DFT results

Compound; System; Functional; Remark; Eb for polarization switching [meV per 5-atom cell]
α-In2Se3-type monolayer Al2SSe2 (Se-Al-S-Al-Se, bottom to top); uniform polarization reversal at fixed lattice; PBEsol; not checked against measurements; 130.19